Simulation summary

Boltzmann equation in r²SCAN+rVV10 run on Na2AuAs (sodium gold arsenide) in #63, temperature: 300 finished: mean lattice thermal conductivity at 300 K by the Boltzmann equation in r2SCAN = 1.43 W/(m K), lattice thermal conductivity in its worst direction at 300 K by the Boltzmann equation in r2SCAN = 1.22 W/(m K), ratio of the best direction's lattice thermal conductivity to the worst's at 300 K by the Boltzmann equation in r2SCAN = 1.46, mean width of the phonons, as a share of their frequency, at 300 K by the Boltzmann equation in r2SCAN = 4.42 %, share of the lattice thermal conductivity that is tunnelling between modes at 300 K by the Boltzmann equation in r2SCAN = 10.12 %